Simulation summary

HSE06 predicts that an O vacancy near the interface of amorphous Al2O3 on amorphous SiO2 (0.1 Å into the amorphous SiO2 from interface 2, at a site bonded to 1 Al + 1 Si) (remark: one site in one model; this method missed its lab check) has an isotropic Si-29 hyperfine coupling of the atom with the most spin (charge state +1) of -1465.7 MHz.